LiGdHfO4 (Pbcm) / r²SCAN / density: 7.39 g/cm³ / energy above competing phases: 59 meV/atom / cohesive energy: 6.72 eV/atom
MoFeLaBaO6 (Amm2) / r²SCAN+U / formation energy: -2.7 eV per atom
Au3P2 (Cmcm), no spin / r²SCAN+rVV10 / density: 11.06 g/cm³ / cohesive energy: 3.72 eV/atom / states at Fermi level: 0.172 per eV per atom
SrSn2Se5 (C2/c) / r²SCAN / formation energy: -0.9 eV per atom
NiCrC (Pnma), no spin / r²SCAN / calculated band gap: 0.0 eV
CrMnF7 (C2) / r²SCAN+U+rVV10 / calculated band gap: 1.1 eV
WCu2O6 (P63/mcm) / r²SCAN / volume: 10 Å³ per atom
CuY3As2O2 (R3m) / r²SCAN+rVV10 / magnetic moment: 0.0 μB per atom
Sb8Se3S9(0 1 -2) surface (P-1) / r²SCAN+rVV10 / surface energy: 0.3 J/m²
Cu3Ni2Re2O12 (Pn-3) / r²SCAN+U / gain of a non-collinear order over the lowest collinear one: 0.6 meV per magnetic atom / gain of a non-collinear order with the crystal held: 0.6 meV per magnetic atom / gain of a non-coplanar order over the lowest flat or collinear one: 0.0 meV per magnetic atom / gain of the lowest order found, collinear or not, over the try's own: 0.6 meV per magnetic atom / angle between the nearest spins that lie on no one line: 55 ° / net moment per magnetic atom with spins free to turn: 0.00 μB
LiNa4F5 (P3m1) / r²SCAN+U / magnetic moment: 0.0 μB per atom
OsFe2MnTaGe (Cmc21) / r²SCAN+rVV10 / volume: 14 Å³ per atom